First-principles data

* Sc3IrO (Cmcm, no. 63): DFT (r2SCAN) Drude plasma energy ħΩ_p 2.37 eV, square root of the mean-square Fermi velocity 2.28 ×10⁵ m/s, bulk resistivity × electron mean free path 21.6 ×10⁻¹⁶ Ω m², ħω_p,min 1.87 eV, ħω_p (max) 2.66 eV, resistivity × MFP along the best axis 17.3 ×10⁻¹⁶ Ω m²
* Na4LiCe3S8 (R-3m, no. 166): DFT (r2SCAN) Drude plasma energy ħΩ_p 0.15 eV, square root of the mean-square Fermi velocity 0.13 ×10⁵ m/s, bulk resistivity × electron mean free path 316 ×10⁻¹⁶ Ω m², ħω_p,min 0.02 eV, ħω_p (max) 0.19 eV, resistivity × MFP along the best axis 213 ×10⁻¹⁶ Ω m²
* Y2AgSi3 (Imm2): DFT (r2SCAN) Drude plasma energy ħΩ_p 3.76 eV, square root of the mean-square Fermi velocity 5.91 ×10⁵ m/s, bulk resistivity × electron mean free path 21.7 ×10⁻¹⁶ Ω m², ħω_p,min 3.00 eV, ħω_p (max) 4.40 eV, resistivity × MFP along the best axis 15.6 ×10⁻¹⁶ Ω m²
* Pd6PtSn12 (R-3): DFT (r2SCAN) Drude plasma energy ħΩ_p 4.59 eV, square root of the mean-square Fermi velocity 7.11 ×10⁵ m/s, bulk resistivity × electron mean free path 17.6 ×10⁻¹⁶ Ω m², ħω_p,min 4.20 eV, ħω_p (max) 4.77 eV, resistivity × MFP along the best axis 16.6 ×10⁻¹⁶ Ω m²
* Sr4In5Ge2 (P2/m): DFT (r2SCAN) Drude plasma energy ħΩ_p 3.27 eV, square root of the mean-square Fermi velocity 5.28 ×10⁵ m/s, bulk resistivity × electron mean free path 27.0 ×10⁻¹⁶ Ω m², ħω_p,min 2.85 eV, ħω_p (max) 3.68 eV, resistivity × MFP along the best axis 23.0 ×10⁻¹⁶ Ω m²
* AuBi2Se (R-3m, no. 166): r2SCAN+rVV10 Drude plasma energy ħΩ_p 7.96 eV, square root of the mean-square Fermi velocity 11.8 ×10⁵ m/s, bulk resistivity × electron mean free path 9.60 ×10⁻¹⁶ Ω m², ħω_p,min 7.61 eV, ħω_p (max) 8.13 eV, resistivity × MFP along the best axis 9.36 ×10⁻¹⁶ Ω m²
* Y6C2ON2 (C2/m, no. 12): DFT (r2SCAN) Drude plasma energy ħΩ_p 1.65 eV, square root of the mean-square Fermi velocity 2.52 ×10⁵ m/s, bulk resistivity × electron mean free path 52.5 ×10⁻¹⁶ Ω m², ħω_p,min 1.43 eV, ħω_p (max) 1.85 eV, resistivity × MFP along the best axis 38.6 ×10⁻¹⁶ Ω m²
* LaPd6Au5 (Immm, no. 71): DFT (r2SCAN) Drude plasma energy ħΩ_p 3.85 eV, square root of the mean-square Fermi velocity 6.43 ×10⁵ m/s, bulk resistivity × electron mean free path 22.5 ×10⁻¹⁶ Ω m², ħω_p,min 3.44 eV, ħω_p (max) 4.34 eV, resistivity × MFP along the best axis 18.1 ×10⁻¹⁶ Ω m²
* Hg3NbF6 (P-31m, no. 162): r2SCAN+rVV10 Drude plasma energy ħΩ_p 5.82 eV, square root of the mean-square Fermi velocity 16.6 ×10⁵ m/s, bulk resistivity × electron mean free path 24.0 ×10⁻¹⁶ Ω m², ħω_p,min 0.12 eV, ħω_p (max) 7.13 eV, resistivity × MFP along the best axis 16.0 ×10⁻¹⁶ Ω m²
* Sr6ZnN (C2/m, no. 12): r2SCAN+rVV10 Drude plasma energy ħΩ_p 2.10 eV, square root of the mean-square Fermi velocity 3.26 ×10⁵ m/s, bulk resistivity × electron mean free path 39.5 ×10⁻¹⁶ Ω m², ħω_p,min 1.69 eV, ħω_p (max) 2.44 eV, resistivity × MFP along the best axis 29.0 ×10⁻¹⁶ Ω m²
* LaYSbTe (R3m, no. 160): r2SCAN+rVV10 Drude plasma energy ħΩ_p 4.07 eV, square root of the mean-square Fermi velocity 6.96 ×10⁵ m/s, bulk resistivity × electron mean free path 21.3 ×10⁻¹⁶ Ω m², ħω_p,min 4.01 eV, ħω_p (max) 4.19 eV, resistivity × MFP along the best axis 20.0 ×10⁻¹⁶ Ω m²
* SnSb3Te6 (Cm, no. 8): r2SCAN+rVV10 Drude plasma energy ħΩ_p 1.90 eV, square root of the mean-square Fermi velocity 3.84 ×10⁵ m/s, bulk resistivity × electron mean free path 56.0 ×10⁻¹⁶ Ω m², ħω_p,min 1.67 eV, ħω_p (max) 2.10 eV, resistivity × MFP along the best axis 46.0 ×10⁻¹⁶ Ω m²
* CrRhIr2 (Ama2): DFT (r2SCAN) Drude plasma energy ħΩ_p 4.27 eV, square root of the mean-square Fermi velocity 3.33 ×10⁵ m/s, bulk resistivity × electron mean free path 9.57 ×10⁻¹⁶ Ω m², ħω_p,min 3.12 eV, ħω_p (max) 4.75 eV, resistivity × MFP along the best axis 7.93 ×10⁻¹⁶ Ω m²
* KEu4F10 (I4/m, no. 87): DFT (r2SCAN) Drude plasma energy ħΩ_p 0.23 eV, square root of the mean-square Fermi velocity 0.14 ×10⁵ m/s, bulk resistivity × electron mean free path 140 ×10⁻¹⁶ Ω m², ħω_p,min 0.21 eV, ħω_p (max) 0.27 eV, resistivity × MFP along the best axis 107 ×10⁻¹⁶ Ω m²
* AgAuSnSe4 (Imma, no. 74): r2SCAN+rVV10 Drude plasma energy ħΩ_p 2.32 eV, square root of the mean-square Fermi velocity 4.46 ×10⁵ m/s, bulk resistivity × electron mean free path 42.1 ×10⁻¹⁶ Ω m², ħω_p,min 2.00 eV, ħω_p (max) 2.71 eV, resistivity × MFP along the best axis 31.1 ×10⁻¹⁶ Ω m²
* YNi2RuB (P4/mmm): DFT (r2SCAN) Drude plasma energy ħΩ_p 2.15 eV, square root of the mean-square Fermi velocity 3.65 ×10⁵ m/s, bulk resistivity × electron mean free path 47.5 ×10⁻¹⁶ Ω m², ħω_p,min 1.86 eV, ħω_p (max) 2.63 eV, resistivity × MFP along the best axis 33.7 ×10⁻¹⁶ Ω m²
* LaCu2GaAl (I-4m2): DFT (r2SCAN) Drude plasma energy ħΩ_p 5.15 eV, square root of the mean-square Fermi velocity 5.88 ×10⁵ m/s, bulk resistivity × electron mean free path 11.5 ×10⁻¹⁶ Ω m², ħω_p,min 4.04 eV, ħω_p (max) 5.62 eV, resistivity × MFP along the best axis 9.71 ×10⁻¹⁶ Ω m²
* Ir3ZnGa2 (P4/mmm): DFT (r2SCAN) Drude plasma energy ħΩ_p 5.77 eV, square root of the mean-square Fermi velocity 10.2 ×10⁵ m/s, bulk resistivity × electron mean free path 15.6 ×10⁻¹⁶ Ω m², ħω_p,min 5.15 eV, ħω_p (max) 6.05 eV, resistivity × MFP along the best axis 14.0 ×10⁻¹⁶ Ω m²
* Ca2MgCu4Ga3 (P-4m2, no. 115): DFT (r2SCAN) Drude plasma energy ħΩ_p 5.48 eV, square root of the mean-square Fermi velocity 6.84 ×10⁵ m/s, bulk resistivity × electron mean free path 11.7 ×10⁻¹⁶ Ω m², ħω_p,min 4.20 eV, ħω_p (max) 6.03 eV, resistivity × MFP along the best axis 9.71 ×10⁻¹⁶ Ω m²
* CaInSn2 (P4/mmm): DFT (r2SCAN) Drude plasma energy ħΩ_p 7.29 eV, square root of the mean-square Fermi velocity 10.7 ×10⁵ m/s, bulk resistivity × electron mean free path 11.1 ×10⁻¹⁶ Ω m², ħω_p,min 6.18 eV, ħω_p (max) 7.79 eV, resistivity × MFP along the best axis 9.92 ×10⁻¹⁶ Ω m²
* Ta2NiIr (P4/mmm, no. 123): DFT (r2SCAN) Drude plasma energy ħΩ_p 6.27 eV, square root of the mean-square Fermi velocity 5.57 ×10⁵ m/s, bulk resistivity × electron mean free path 7.67 ×10⁻¹⁶ Ω m², ħω_p,min 6.18 eV, ħω_p (max) 6.45 eV, resistivity × MFP along the best axis 7.57 ×10⁻¹⁶ Ω m²
* TiCu6Zn6 (Immm, no. 71): DFT (r2SCAN) Drude plasma energy ħΩ_p 3.49 eV, square root of the mean-square Fermi velocity 3.98 ×10⁵ m/s, bulk resistivity × electron mean free path 17.8 ×10⁻¹⁶ Ω m², ħω_p,min 3.13 eV, ħω_p (max) 3.85 eV, resistivity × MFP along the best axis 15.5 ×10⁻¹⁶ Ω m²
* Sr8Pd3Pt2 (Cmmm, no. 65): DFT (r2SCAN) Drude plasma energy ħΩ_p 1.58 eV, square root of the mean-square Fermi velocity 4.58 ×10⁵ m/s, bulk resistivity × electron mean free path 94.0 ×10⁻¹⁶ Ω m², ħω_p,min 1.54 eV, ħω_p (max) 1.64 eV, resistivity × MFP along the best axis 89.8 ×10⁻¹⁶ Ω m²
* Li6AuSn (R-3m): DFT (r2SCAN) Drude plasma energy ħΩ_p 4.32 eV, square root of the mean-square Fermi velocity 6.80 ×10⁵ m/s, bulk resistivity × electron mean free path 19.3 ×10⁻¹⁶ Ω m², ħω_p,min 2.91 eV, ħω_p (max) 4.87 eV, resistivity × MFP along the best axis 15.6 ×10⁻¹⁶ Ω m²